Simulation summary

## ordered PtGe₀.₅Si₀.₅ (space group Pmma, #51)
vdW-DF-C09 results
remark: doubtful: it includes the strain energy of another functional's geometry
formation energy: -0.46 eV per atom

## GaIn₂AlAs₄ (space group P4̄2m, #111)
r²SCAN results
formation energy: -0.45 eV per atom